Computed values

the Ge3C (10-10) surface in #186 (9.3-Å-thick slab) was studied in DFT-LDA, where its electronic DOS in a window of about ±0.2 eV centered on the Fermi energy equals 0.315 states/eV per atom.

the In4GaAs2Bi3 (100) surface in #119 (4.6-Å-thick slab) was studied in r2SCAN meta-GGA, where its CBM depth below vacuum equals 4.14 eV.

Within DFT (PBE), a Ru-for-Ta substitution in TaNbO5 in #6 (ε_biaxial = +2.4%, strain plane (001) in the ordered-cell basis, doping level 1/4) (remark: doubtful: it includes the strain energy of another functional's geometry) is found to have a substitutional energy of 7.83 eV.

Within DFT-LDA, the MgCuP (100) surface in #62 (6.5-Å-thick slab) is found to have a workfunction of 2.64 eV.

Within DFT (PBEsol), the (001) surface of W2Mo in Fmmm (20.0 Å film) is found to have a workfunction of 4.89 eV.

Sb on a lattice site in trigonal selenium in #154 (on 1 of 27 sublattice sites) was studied in PBE+D3(BJ), where its unit-cell edge length a equals 4.116 Å, its unit-cell parameter c equals 5.167 Å, its mean distance between the dopant and its 2 nearest neighbours equals 2.672 Å and its relative change in volume per atom equals 0.115 %.

Within r2SCAN meta-GGA, a neutral Sb self-interstitial in LiSb in #123 (simulation box of 32 atoms) is found to have a maximum displacement of a host atom from its unrelaxed position of 0.963 Å.

Within DFT (PBE), the RhCo (10-10) surface in #166 (5.3-Å-thick slab) is found to have an electronic DOS in a window of about ±0.2 eV centered on the Fermi energy of 1.487 states/eV per atom, a near-E_F spin polarization of -43.06 % and a maximum spin magnetic moment on a single atom of 2.075 μB.

The (10-10) surface of hcp Ru in P63/mmc (11.7 Å film) was studied in DFT (PBEsol), where its ⟨d_NN⟩ equals 2.608 Å, its height difference between the highest and lowest nuclei in the film equals 9.876 Å and its minimum nearest-neighbour distance equals 2.592 Å.

Within DFT (PBEsol), MnFeNi in P3m1 is found to have a unit-cell edge length a of 2.428 Å, a unit-cell parameter c of 5.981 Å, a crystal density of 9.215 g/cm^3, a ⟨d_NN⟩ of 2.368 Å and a mean Ni–neighbor distance (12 nearest neighbors) of 2.458 Å.

SrAgAs in #194 was studied in DFT-LDA, where its calculated E_gap equals 0.00 eV.

Within DFT-LDA, a freestanding sheet of ordered In0.5Ga0.5Se0.5Te0.5 in #8 (2 monolayers) (remark: doubtful) is found to have a CBM depth below vacuum of 4.40 eV.

face-centered cubic aluminum was studied in DFT-LDA, where its unit-cell edge length a equals 3.983 Å, its crystal density equals 2.836 g/cm^3, its ⟨d_NN⟩ equals 2.817 Å and its minimum nearest-neighbour distance equals 2.817 Å. Measurements on it find a = 4.05 Å (fcc, 298 K, X-ray diffraction) and a density of 2.7 g/cm³ (cubic, 293 K).

Within DFT-LDA, the (101) surface of Mg4SiGe in P4/mmm (14.5 Å film) is found to have a surface formation energy of 0.69 J m⁻².

Within DFT (PBE), a Te-for-Br substitution in vacancy-ordered double perovskite rubidium hexabromostannate (doped with 4.17% tellurium) is found to have a total spin magnetic moment of the cell of 1 μB and a maximum spin magnetic moment on a single atom of 0.337 μB.

Within WC, the (100) surface of eta2-AlCu in C2/m (11.0 Å film) is found to have a workfunction of 3.93 eV.

the Hf2CN (010) surface in #59 (9.1-Å-thick slab) was studied in DFT (PBEsol), where its electronic DOS in a window of about ±0.2 eV centered on the Fermi energy equals 0.147 states/eV per atom.

Within PBE+D3(BJ), Hg2PI in #160 is found to have a cell volume per atom of 31.9 Å³ per atom.

the RuIr (110) surface in #123 (9.6-Å-thick slab) was studied in DFT (PBEsol), where its electronic DOS in a window of about ±0.2 eV centered on the Fermi energy equals 1.318 states/eV per atom.

The (100) surface of CaCO in I4mm (9.0 Å film) was studied in PBE+D3 (remark: doubtful: it includes the strain energy of another functional's geometry), where its surface formation energy equals 0.65 J m⁻².

the CuAl2SiN4 (11-20) surface in #187 (6.3-Å-thick slab) was studied in DFT (PBEsol), where its ⟨d_NN⟩ equals 1.816 Å, its height difference between the highest and lowest nuclei in the film equals 5.957 Å and its minimum nearest-neighbour distance equals 1.639 Å.

A B-for-Si substitution in TaSiC2 in #156 (doped with 25% boron) was studied in DFT (PBEsol), where its unit-cell edge length a equals 3.180 Å, its unit-cell parameter c equals 5.339 Å, its mean distance between the dopant and its 4 nearest neighbours equals 1.771 Å and its relative change in volume per atom equals -4.094 %.

A Mg-for-In substitution in K2NaInP2 in #15 (on 1 of 4 sublattice sites) was studied in PBEsol+D3 (remark: doubtful: the moment doesn't fit the electron count, so bands are partly filled on this k-mesh), where its total spin magnetic moment of the cell equals 0.668 μB and its maximum spin magnetic moment on a single atom equals 0.127 μB.

Within r2SCAN meta-GGA, Ga4Al2N5P in #156 is found to have a unit-cell edge length a of 3.260 Å and a unit-cell parameter c of 16.17 Å.